First-principles data

Co2Ac3LiO9 (#164) was studied in HSE, where its sizes of the largest moments within atomic spheres (Co) equals 1.04 μB.
Within HSE, NiAcF6 (#12) is found to have a sizes of the largest moments within atomic spheres (Ni) of 0.84 μB.
Within HSE, V3O7P (#160) is found to have a sizes of the largest moments within atomic spheres (V) of 1.52 μB.
PdK3O2 (#58) was studied in HSE, where its sizes of the largest moments within atomic spheres (Pd) equals 0.51 μB and its sizes of the largest moments within atomic spheres (O) equals 0.21 μB.